First-principles data

Task: estimate the B3LYP result for the potassium gold copper telluride K<sub>2</sub>AuCuTe<sub>2</sub> (C2/m).
Answer: calculated electronic band gap 2.59 eV

Q: What does HSE give for GaIn4As2Sb3 (I-4m2) (+3% uniaxial strain along [100], other dimensions held)?
A: The calculated electronic band gap is 0.00 eV.

Task: estimate the HSE12 result for the sodium calcium gallium oxide NaCa<sub>2</sub>GaO<sub>4</sub> (I-42m).
Answer: calculated electronic band gap 5.13 eV

Task: estimate the HSE result for LaHgSbS (R-3m).
Answer: calculated electronic band gap 0.00 eV

Q: What does GGA-PBEsol give for Cd5Mg2Te7 (R3m) (-0.8% uniaxial strain along [0001])?
A: The calculated electronic band gap is 0.97 eV.

Task: estimate the GGA-PBEsol result for ZnAl2SnO6 (R3) (R3 order with 77% unlike pairs).
Answer: calculated electronic band gap 2.76 eV

Q: What does optB88-vdW give for the tantalum gallium germanide Ta<sub>2</sub>GaGe (P6<sub>3</sub>/mmc)?
A: The calculated electronic band gap is 0.00 eV.

Task: estimate the HSE result for TiNbCo2Cu (P42/mnm).
Answer: calculated electronic band gap 0.00 eV

Task: estimate the GGA-PBEsol result for Ta2TiMoSi4 (Pmm2) (+1% uniaxial strain along [010], other dimensions held).
Answer: calculated electronic band gap 0.00 eV

Q: What does r²SCAN give for Sn<sub>3</sub>Sc<sub>2</sub>Se<sub>3</sub>Te<sub>3</sub> (C2/m)?
A: The calculated electronic band gap is 0.00 eV.

Q: What does HSE06+D3 give for C<sub>8</sub>O<sub>4</sub>Te<sub>2</sub> (Pnnm) (+3% equibiaxial strain in (001), other strain components zero)?
A: The calculated electronic band gap is 1.77 eV.

Q: What does HSE give for Mg2Hg2STe3 (R3m) (on the lattice of Cd2Hg2STe3)?
A: The calculated electronic band gap is 0.17 eV.

Task: estimate the r²SCAN result for Ga<sub>2</sub>AsBi (I-42d) (at 3 gigapascals).
Answer: calculated electronic band gap 0.00 eV

Task: estimate the r²SCAN result for the barium copper gold silicide Ba<sub>4</sub>CuAuSi<sub>6</sub> (Fmm2).
Answer: calculated electronic band gap 0.00 eV

Task: estimate the HSE06+D3(BJ) result for Hf<sub>2</sub>VS<sub>2</sub>Se<sub>4</sub> (P-3m1) (uniaxial strain ε = -0.8% along [0001]) (remark: doubtful).
Answer: calculated electronic band gap 0.27 eV

Q: What does DD-r²SCANH give for the scandium indium aluminum nitride Sc<sub>2</sub>In<sub>3</sub>AlN<sub>6</sub> (P3m1) (+3.6% equibiaxial strain in (0001), other strain components zero)?
A: The calculated electronic band gap is 2.21 eV.